Calculated properties

r2SCAN run on amorphous indium gallium oxide with an atomic In:Ga ratio of 2:1, O atom (bonded to 1 In and 2 Ga; 2.70 Å from the defect) at an O vacancy holding one H (charge +1; as H on metal; the missing O was bonded to 4 In; nearest metals In at 2.2 Å, In at 2.2 Å, In at 2.4 Å, In at 2.6 Å and In at 3.6 Å) (remark: not checked against measurements; a learned potential made the glass; without the cell's charged background, about 0.2 eV higher per unit of positive charge; with the core hole its sign may differ) finished: ΔE_B(O 1s, initial state) with respect to the pristine-film O average = -0.32 eV, change in the atom's initial-state O 1s binding energy on introducing the defect = 0.26 eV
r2SCAN run on amorphous indium zinc oxide with an atomic In:Zn ratio of 2:1, O atom (bonded to 3 In; to 4 In without the defect; 2.35 Å from the defect) at an O vacancy (charge +2; the missing O was bonded to 3 In; nearest metals In at 2.0 Å, In at 2.5 Å, In at 3.4 Å, In at 3.5 Å and In at 3.7 Å) (remark: not checked against measurements; a learned potential made the glass; without the cell's charged background, about 0.2 eV higher per unit of positive charge; with the core hole its sign may differ) finished: ΔE_B(O 1s, initial state) with respect to the pristine-film O average = 0.35 eV, change in the atom's initial-state O 1s binding energy on introducing the defect = 0.05 eV
r2SCAN run on amorphous indium gallium oxide with an atomic In:Ga ratio of 1:5, O atom (bonded to 1 In and 2 Ga; 3.68 Å from the defect) at an O vacancy (charge 0; the missing O was bonded to 3 Ga; nearest metals Ga at 1.9 Å, Ga at 2.2 Å, Ga at 2.4 Å, Ga at 2.6 Å and Ga at 3.9 Å) (remark: not checked against measurements; a learned potential made the glass; with the core hole its sign may differ) finished: ΔE_B(O 1s, initial state) with respect to the pristine-film O average = -0.25 eV, change in the atom's initial-state O 1s binding energy on introducing the defect = 0.21 eV
r2SCAN run on amorphous indium gallium oxide with an atomic In:Ga ratio of 1:1, O atom (neighbours Ga at 1.84 Å (which has 4 O), In at 2.07 Å (5 O), In at 2.24 Å (6 O)), quenched sample no. 6, free of defects (remark: not checked against measurements; a learned potential made the glass) finished: ΔE_B(O 1s, initial state) with respect to the pristine-film O average = 0.05 eV
r2SCAN run on amorphous InGaZnO4 (cooled at 270 K/ps), O atom (bonded to 1 Ga and 3 Zn; 3.22 Å from the defect) at an O vacancy with one H 3.6 Å away (charge -1; as H on metal; the missing O was bonded to 2 In and 1 Ga; the metals nearest to the vacant site are Zn at 1.5 Å, In at 1.9 Å, Zn at 2.1 Å, Zn at 2.6 Å and Ga at 3.0 Å) (remark: not checked against measurements; a learned potential made the glass; metals trap two of the electrons, and in HSE06 such forms are almost never as stable as charge +1; includes a lasting rearrangement of the glass; without the cell's charged background, about 0.2 eV higher per unit of positive charge; with the core hole its sign may differ) finished: ΔE_B(O 1s, initial state) with respect to the pristine-film O average = 0.13 eV, change in the atom's initial-state O 1s binding energy on introducing the defect = -0.03 eV
r2SCAN run on non-crystalline In–Ga–Zn oxide with [In]:[Ga]:[Zn] = 1:2:1, O atom (bonded to 1 In and 3 Ga; 4.00 Å from the defect) at interstitial H (charge -1; as H on metal; nearest metals Zn at 1.6 Å, Zn at 1.8 Å, Zn at 2.9 Å, In at 3.3 Å and Ga at 3.5 Å) (remark: not checked against measurements; a learned potential made the glass; usually not the lowest form at this charge; includes a lasting rearrangement of the glass; without the cell's charged background, about 0.2 eV higher per unit of positive charge; with the core hole its sign may differ) finished: ΔE_B(O 1s, initial state) with respect to the pristine-film O average = 0.35 eV, change in the atom's initial-state O 1s binding energy on introducing the defect = 0.02 eV
r2SCAN run on amorphous Ga-Zn oxide (Ga:Zn = 2:1), O atom (bonded to 2 Ga and 1 Zn; 3.21 Å from the defect) at an O vacancy (charge +2; the missing O was bonded to 2 Ga and 1 Zn; nearest metals Ga at 2.1 Å, Zn at 2.1 Å, Ga at 2.5 Å, Zn at 2.8 Å and Ga at 3.1 Å) (remark: not checked against measurements; a learned potential made the glass; includes a lasting rearrangement of the glass; without the cell's charged background, about 0.2 eV higher per unit of positive charge; with the core hole its sign may differ) finished: ΔE_B(O 1s, initial state) with respect to the pristine-film O average = 0.44 eV, change in the atom's initial-state O 1s binding energy on introducing the defect = 0.50 eV
r2SCAN run on amorphous form of Ga2O3, O atom (bonded to 3 Ga; 3.97 Å from the defect) (the lower in shift of 2 such) at an O vacancy holding one H (charge -1; as H on metal; the missing O was bonded to 3 Ga; nearest metals Ga at 1.7 Å, Ga at 1.9 Å, Ga at 2.1 Å, Ga at 3.1 Å and Ga at 3.3 Å) (remark: not checked against measurements; a learned potential made the glass; metals trap two of the electrons; includes a lasting rearrangement of the glass; without the cell's charged background, about 0.2 eV higher per unit of positive charge; with the core hole its sign may differ) finished: ΔE_B(O 1s, initial state) with respect to the pristine-film O average = 0.04 eV, change in the atom's initial-state O 1s binding energy on introducing the defect = -0.14 eV